Relaxed structures from a DFT study of interstitial N in MgZn3Se4 (P-43m)

They can include metastable forms and reference structures, such as a clean host or a free molecule. Learned potentials proposed many of the starting structures, and made any amorphous part.

A periodic cell (Mg6NSe24Zn18, net moment 1 μB), relaxed in DD-RSH-CAM with forces of up to 0.21 eV/Å left:
49
Lattice="-5.7376 -5.7376 5.7376 -5.7376 5.7376 5.7376 -5.7376 0 -11.4751" pbc="T T T"
Se -7.184 1.414 -7.315
Zn -8.583 2.899 -5.951
Zn -8.603 -2.826 -5.8
Mg -5.806 0.025 -5.729
Se -10.001 -4.27 -4.345
Se -12.893 -1.401 -4.298
Se -7.24 -1.445 -4.285
Se -9.943 1.565 -4.347
Zn -11.473 2.924 -2.964
Zn -11.459 -2.857 -2.918
Zn -8.653 0.022 -2.906
Zn -2.905 0.02 -2.881
Zn -5.668 2.704 -2.633
Se -12.958 1.548 -1.567
Se -10.039 -1.436 -1.491
Se -4.326 -1.446 -1.5
Se -7.235 -4.165 -1.372
Se -7.276 1.396 -1.386
Se -10.092 4.3 -1.442
Mg -11.652 -0.043 -0.126
Mg -5.766 -0.043 0.025
Zn -8.682 2.881 0.01
Zn -8.666 -2.768 0.058
N -13.079 -1.452 0.329
Se -1.476 -1.438 1.369
Se -10.118 1.446 1.372
Se -4.3 1.469 1.418
Se -7.263 4.307 1.418
Se -10.071 -4.252 1.463
Se -7.247 -1.421 1.519
Se -12.607 -1.129 2.064
Zn -8.715 0.049 2.844
Zn -2.896 -0.02 2.794
Zn -11.508 2.859 2.826
Zn -5.807 2.869 2.791
Zn -5.766 -2.853 2.872
Zn -14.499 0.181 3.056
Se -7.242 1.471 4.232
Se -7.225 -4.262 4.266
Se -4.309 -1.42 4.257
Se -10.01 -1.432 4.359
Mg -5.72 0.088 5.712
Zn -8.636 2.888 5.676
Zn -8.568 -2.839 5.771
Mg -11.517 0.039 5.756
Se -10.043 1.513 7.164
Zn -8.631 0.039 8.554
Se -10.088 -1.439 9.883
Mg -11.469 0.003 11.411

A periodic cell (Mg6NSe24Zn18, charge -1), relaxed in DD-RSH-CAM with forces of up to 0.11 eV/Å left:
49
Lattice="-5.7376 -5.7376 5.7376 -5.7376 5.7376 5.7376 -5.7376 0 -11.4751" pbc="T T T"
Zn -8.603 -0.019 -8.561
Se -7.147 1.42 -7.204
Se -9.952 -1.494 -7.126
Mg -5.768 -0.135 -5.756
Zn -8.537 -2.956 -5.728
Mg -11.357 0.013 -5.665
Zn -8.53 2.846 -5.747
Se -9.996 -4.356 -4.309
Se -7.178 -1.538 -4.229
Se -4.34 1.261 -4.245
Se -9.884 1.454 -4.214
Se -12.884 4.292 -4.227
Zn -11.554 -2.921 -3.014
Zn -11.419 2.835 -2.852
Zn -2.871 -0.071 -2.775
Zn -8.484 -0.027 -2.759
Zn -14.307 0.077 -2.839
Se -10.07 -1.581 -1.644
Se -9.939 4.236 -1.456
Se -15.672 -1.433 -1.431
Se -12.782 1.387 -1.388
Se -7.047 1.462 -1.384
Se -4.33 -1.419 -1.29
Zn -8.786 -3.383 -0.265
Zn -8.524 2.83 0.041
Mg -11.148 -0.058 0.081
Mg -5.86 -0.118 0.375
Se -8.084 -1.32 0.61
Se -12.799 -1.502 1.384
Se -4.223 1.475 1.504
Se -7.137 4.285 1.511
Se -9.839 1.488 1.622
N -6.775 -1.019 1.99
Zn -5.897 -2.551 2.797
Zn -14.287 -0.132 2.764
Zn -11.395 -2.877 2.88
Zn -11.379 2.876 2.927
Zn -5.661 2.887 2.916
Zn -8.173 -0.058 3.006
Se -7.174 -4.23 4.213
Se -9.898 -1.43 4.228
Se -12.829 1.256 4.163
Se -7.073 1.584 4.462
Zn -8.611 -2.898 5.706
Mg -11.361 -0.039 5.774
Zn -8.627 2.895 5.839
Se -7.235 -1.416 7.145
Se -10.081 1.546 7.293
Mg -11.495 0.001 11.421

A periodic cell (Mg6NSe24Zn18, charge -2, net moment 1 μB), relaxed in DD-RSH-CAM with forces of up to 0.14 eV/Å left:
49
Lattice="-5.7376 -5.7376 5.7376 -5.7376 5.7376 5.7376 -5.7376 0 -11.4751" pbc="T T T"
Se -7.197 1.434 -7.273
Se -9.909 -1.541 -7.127
Mg -11.439 -5.681 -5.752
Mg -5.676 0.039 -5.799
Zn -8.626 2.75 -5.78
Zn -8.164 -3.089 -5.482
Se -10.062 -4.22 -4.258
Se -10.089 1.457 -4.306
Se -7.24 -1.121 -4.239
Se -4.272 1.435 -4.213
Zn -6.168 -3.059 -3.07
Zn -11.427 2.995 -2.922
Zn -11.454 -2.799 -2.823
Zn -2.912 -0.063 -2.804
Zn -8.732 0.091 -2.758
Zn -5.768 2.75 -2.802
Se -12.919 1.488 -1.744
Se -15.735 -1.45 -1.468
Se -4.387 -1.538 -1.527
Se -9.931 4.379 -1.541
Se -10.167 -1.329 -1.321
Se -7.239 1.456 -1.337
Se -7.271 -4.203 -1.132
Mg -5.737 -0.067 -0.002
Zn -8.694 2.937 0.009
Zn -8.729 -2.738 0.126
Mg -11.816 0.177 0.178
Se -1.469 -1.401 1.382
N -12.846 1.407 1.432
Se -12.95 -1.746 1.463
Se -4.306 1.443 1.458
Se -9.979 1.48 1.492
Se -7.208 4.259 1.509
Se -7.199 -1.418 1.554
Zn -13.936 0.251 2.65
Zn -5.689 -2.821 2.922
Zn -2.912 -0.055 2.871
Zn -8.625 0.053 2.913
Zn -5.746 2.853 2.895
Se -7.206 -4.277 4.254
Se -10.057 -1.456 4.293
Se -7.188 1.461 4.34
Zn -8.633 -2.899 5.718
Mg -5.699 -0.079 5.698
Zn -8.656 2.929 5.696
Mg -11.5 -0.011 5.801
Se -7.212 -1.491 7.147
Se -10.04 1.493 7.174
Zn -8.623 0.003 8.505

A periodic cell (Mg6NSe24Zn18, charge -3), relaxed in DD-RSH-CAM with forces of up to 0.25 eV/Å left:
49
Lattice="-5.7376 -5.7376 5.7376 -5.7376 5.7376 5.7376 -5.7376 0 -11.4751" pbc="T T T"
Se -7.252 1.425 -7.24
Se -9.925 -1.557 -7.118
Mg -5.705 0.011 -5.8
Mg -11.414 -0.093 -5.736
Zn -8.631 2.756 -5.727
Zn -8.26 -3.204 -5.347
Se -4.265 1.424 -4.25
Se -10.092 1.456 -4.266
Se -10.329 -4.197 -4.24
Se -7.245 -1.146 -4.233
Zn -5.758 2.759 -2.859
Zn -11.444 2.977 -2.879
Zn -11.558 -2.751 -2.764
Zn -2.921 -0.073 -2.841
Zn -8.706 0.065 -2.752
Se -12.926 1.486 -1.704
Se -4.374 -1.556 -1.554
Se -9.921 4.39 -1.55
Se -15.737 -1.435 -1.438
Se -7.185 1.452 -1.37
Se -10.181 -1.301 -1.299
Se -7.264 -4.194 -1.147
Mg -5.715 -0.083 -0.027
Zn -8.595 2.969 -0.035
Zn -8.72 -2.743 0.091
Mg -11.735 0.27 0.286
Se -1.496 -1.43 1.402
N -12.873 1.38 1.431
Se -12.946 -1.725 1.457
Se -7.162 -1.449 1.528
Se -4.308 1.442 1.451
Se -9.742 1.492 1.476
Se -7.148 4.289 1.504
Zn -11.837 2.549 2.547
Zn -14.04 0.361 2.565
Zn -5.682 -2.835 2.918
Zn -2.933 -0.067 2.88
Zn -8.507 0.049 2.916
Zn -5.722 2.869 2.908
Se -7.243 -4.271 4.221
Se -10.037 -1.442 4.249
Se -7.131 1.474 4.381
Mg -5.788 -5.701 5.709
Zn -8.649 -2.887 5.702
Zn -8.662 2.924 5.692
Mg -11.487 0.012 5.754
Se -7.266 -1.463 7.149
Se -10.041 1.49 7.167
Zn -8.621 0.039 8.533

A periodic cell (Mg6NSe24Zn18, net moment 1 μB), relaxed in HSE06:
49
Lattice="-5.7376 -5.7376 5.7376 -5.7376 5.7376 5.7376 -5.7376 0 -11.4751" pbc="T T T"
Se -7.163 -1.419 -10.015
Zn -8.561 0.032 -8.58
Se -7.169 1.495 -7.168
Se -9.896 -1.436 -7.128
Zn -8.555 -2.864 -5.675
Mg -11.406 0.02 -5.725
Mg -5.764 -0.036 -5.713
Zn -8.583 2.883 -5.704
Se -12.883 -1.44 -4.281
Se -9.983 -4.266 -4.247
Se -7.231 -1.423 -4.188
Se -4.336 1.408 -4.204
Se -9.978 1.493 -4.227
Zn -11.475 -2.865 -2.882
Zn -11.455 2.91 -2.867
Zn -5.773 -2.771 -2.784
Zn -14.27 -0.019 -2.84
Zn -2.831 0.022 -2.83
Zn -8.577 0.071 -2.771
Zn -5.761 2.886 -2.823
Se -10.064 -1.434 -1.476
Se -12.908 1.502 -1.453
Se -7.208 -4.256 -1.413
Se -15.708 -1.441 -1.436
Se -4.215 -1.444 -1.428
Se -7.117 1.468 -1.369
Se -9.989 4.277 -1.427
Zn -8.825 -3.032 -0.069
Mg -11.486 0.034 0.038
Zn -8.579 2.864 0.027
Mg -5.604 -0.041 0.175
Se -7.801 -1.125 1.139
Se -12.927 -1.444 1.498
Se -10.096 1.575 1.51
Se -4.162 1.556 1.496
Se -7.199 4.283 1.505
N -6.066 -1.46 1.6
Zn -5.527 -2.837 2.852
Zn -14.336 -0.001 2.903
Zn -5.678 2.91 2.867
Zn -8.791 0.186 3.034
Se -7.139 -4.171 4.199
Se -10.038 -1.444 4.326
Se -7.139 1.483 4.27
Mg -5.725 -5.67 5.709
Zn -8.533 -2.817 5.721
Zn -8.547 2.88 5.749
Mg -11.478 0.025 5.81
Se -9.892 1.419 7.201

A periodic cell (Mg6NSe24Zn18, net moment 1 μB), relaxed in DD-RSH-CAM:
49
Lattice="-5.7376 -5.7376 5.7376 -5.7376 5.7376 5.7376 -5.7376 0 -11.4751" pbc="T T T"
Se -7.159 -1.41 -10.024
Zn -8.563 0.033 -8.581
Se -7.163 1.487 -7.162
Se -9.904 -1.425 -7.117
Zn -8.556 -2.867 -5.673
Mg -11.407 0.022 -5.719
Mg -5.766 -0.036 -5.712
Zn -8.583 2.883 -5.704
Se -9.992 -4.274 -4.253
Se -12.879 -1.434 -4.287
Se -7.227 -1.415 -4.195
Se -4.341 1.403 -4.213
Se -9.984 1.487 -4.231
Zn -11.476 -2.864 -2.882
Zn -11.455 2.913 -2.867
Zn -5.773 -2.773 -2.787
Zn -14.272 -0.018 -2.84
Zn -2.835 0.023 -2.83
Zn -8.578 0.072 -2.766
Zn -5.758 2.888 -2.826
Se -10.071 -1.426 -1.467
Se -7.199 -4.265 -1.408
Se -15.717 -1.434 -1.429
Se -4.223 -1.439 -1.423
Se -12.904 1.497 -1.448
Se -7.107 1.465 -1.364
Se -9.996 4.283 -1.419
Zn -8.816 -3.027 -0.069
Mg -11.487 0.036 0.037
Zn -8.58 2.86 0.029
Mg -5.608 -0.04 0.168
Se -7.781 -1.124 1.14
Se -12.921 -1.436 1.49
Se -4.173 1.548 1.488
Se -10.102 1.564 1.504
Se -7.196 4.289 1.5
N -6.046 -1.457 1.591
Zn -5.522 -2.839 2.863
Zn -14.336 -0.002 2.904
Zn -5.68 2.911 2.869
Zn -8.782 0.177 3.029
Se -7.135 -4.176 4.204
Se -10.047 -1.437 4.334
Se -7.13 1.474 4.277
Mg -5.726 -5.669 5.708
Zn -8.538 -2.816 5.72
Zn -8.547 2.879 5.747
Mg -11.481 0.021 5.811
Se -9.904 1.413 7.192
